DFT results

r2SCAN+rVV10 run on trigonal Bi4SnS7 (space group P-3m1, no. 164) finished: F_vib including zero-point energy at 50 K = 25 meV per atom, F_vib including zero-point energy at 100 K = 20 meV per atom, F_vib including zero-point energy at 200 K = -5 meV per atom, F_vib including zero-point energy at 298 K = -40 meV per atom, F_vib including zero-point energy at 600 K = -192 meV per atom, F_vib including zero-point energy at 1000 K = -453 meV per atom
r2SCAN+rVV10 run on tetragonal Ba3SiS5 (space group I4/mcm, no. 140) (remark: without LO-TO splitting) finished: highest Γ-point phonon frequency = 546 cm^-1
r2SCAN+rVV10 run on NaCl-type barium monosulfide, T/K = 600 finished: median phonon mean free path for heat conduction = 45 nm, v_median of heat-carrying phonons = 2.0 km s⁻¹, median phonon lifetime (heat-carrying modes) = 20 ps
DFT (r2SCAN) run on monoclinic CuGe2P3 (space group Cc, no. 9), T/K = 300 finished: cubic-to-harmonic force ratio in percent at classical thermal displacements = 16, Γ_4ph as a percentage of Γ_total for heat-carrying phonons = 9
DFT (r2SCAN) run on Na6Pb3P4S16 (space group R3m) finished: largest component of the Pockels tensor = 9.18 pm/V, (n³r)_max = 102 pm/V, largest n³r divided by the dielectric constant along the field = 9.39 pm/V
r2SCAN+rVV10 run on monoclinic indium(II) sulfide (InS) (space group C2/m, no. 12), T/K = 600 finished: lattice thermal conductivity κ_L in the a direction = 3.8 W/(m K), lattice thermal conductivity κ_l in the b direction = 2.9 W/(m K), lattice thermal conductivity along [001] = 1.2 W/(m K)
HSE06 + spin-orbit coupling run on ZrSnS3 (space group Pnma) finished: undoped Seebeck coefficient at 900 K = -132 μV/K
HSE06 + spin-orbit coupling run on orthorhombic AgPS (space group Pnma, no. 62) finished: σ_aa/τ at zero doping and T = 600 K = 0.00037 ×10¹⁸ per Ω m s, σ_aa/τ at zero doping and T = 900 K = 0.010 ×10¹⁸ per Ω m s, intrinsic electrical conductivity in the b direction divided by the relaxation time at 600 K = 0.0050 ×10¹⁸ per Ω m s, intrinsic electrical conductivity in the b direction divided by the relaxation time at 900 K = 0.15 ×10¹⁸ per Ω m s, undoped electrical conductivity over relaxation time along the c axis at 600 K = 0.00055 ×10¹⁸ per Ω m s, undoped electrical conductivity over relaxation time along the c axis at 900 K = 0.015 ×10¹⁸ per Ω m s
HSE06 + spin-orbit coupling run on orthorhombic hafnium titanate (HfTiO4) (space group Cmmm, no. 65), holes finished: absolute Seebeck coefficient S(T = 900 K) at doping level N = 1e+18 cm⁻³ = 722 μV/K, absolute Seebeck coefficient S(T = 900 K) at doping level N = 1e+19 cm⁻³ = 523 μV/K, absolute Seebeck coefficient S(T = 900 K) at doping level N = 1e+20 cm⁻³ = 327 μV/K, absolute Seebeck coefficient S(T = 900 K) at doping level N = 1e+21 cm⁻³ = 152 μV/K
r2SCAN+rVV10 run on orthorhombic Ba4Te3Se (space group Cmmm, no. 65), T/K = 300 finished: median phonon mean free path for heat conduction = 30 nm, v_median of heat-carrying phonons = 1.5 km s⁻¹, median phonon lifetime (heat-carrying modes) = 16 ps
r2SCAN+U run on Sr2LaMoO6 (space group C2/m) (remark: has imaginary modes) finished: min. phonon freq. (imag. as negative) = -69 cm^-1, phonon cut-off frequency ν_max = 752 cm^-1
r2SCAN + spin-orbit coupling run on orthorhombic calcium dioxide (CaO2) (space group Immm, no. 71), holes finished: absolute Seebeck coefficient S(T = 600 K) at doping level N = 1e+18 cm⁻³ = 707 μV/K, absolute Seebeck coefficient S(T = 600 K) at doping level N = 1e+19 cm⁻³ = 509 μV/K, absolute Seebeck coefficient S(T = 600 K) at doping level N = 1e+20 cm⁻³ = 314 μV/K, absolute Seebeck coefficient S(T = 600 K) at doping level N = 1e+21 cm⁻³ = 145 μV/K